Computed values

[r2SCAN] Ba2ZrSnO6 (Fm-3m, No. 225): theoretical Kane energy parameter of the lowest vertical band-to-band transition = 0.00 eV
[r²SCAN+rVV10] HgGaBSe4 (I-4, No. 82), gap: G0W0, wavelength: 589, thickness: 500: theoretical Kane energy parameter of the lowest vertical band-to-band transition = 7.13 eV
[r2SCAN] Pb2(BO3)F (P1, No. 1), gap: HSE06, wavelength: 589, thickness: 500: theoretical Kane energy parameter of the lowest vertical band-to-band transition = 0.27 eV
[r2SCAN] Ba3Zn2As2O2 (C2/m): theoretical Kane energy parameter of the lowest vertical band-to-band transition = 0.00 eV, theoretical offset of the absorption edge above Eg = 0.26 eV
[r²SCAN+rVV10] Rb2TeI2Cl4 (P-1, No. 2), gap: HSE06, wavelength: 589, thickness: 500: theoretical Kane energy parameter of the lowest vertical band-to-band transition = 2.29 eV
[r2SCAN] LuAlF6 (R-3, No. 148), gap: HSE06, wavelength: 589, thickness: 500: theoretical Kane energy parameter of the lowest vertical band-to-band transition = 1.33 eV
[r²SCAN+rVV10] PdIBr (P21/c, No. 14): theoretical Kane energy parameter of the lowest vertical band-to-band transition = 0.63 eV
[r2SCAN] TiGe2N4 (R-3, No. 148): theoretical Kane energy parameter of the lowest vertical band-to-band transition = 0.00 eV
[r2SCAN] BaMgPF (P4/nmm, No. 129): theoretical Kane energy parameter of the lowest vertical band-to-band transition = 0.00 eV
[r2SCAN] MgCd3Se4 (P-43m): theoretical Kane energy parameter of the lowest vertical band-to-band transition = 10.05 eV, theoretical offset of the absorption edge above Eg = 0.08 eV
[r²SCAN+rVV10] ordered AgI0.75Br0.25 (Pm-3m, No. 221), gap: HSE06, wavelength: 589, thickness: 500: theoretical Kane energy parameter of the lowest vertical band-to-band transition = 0.34 eV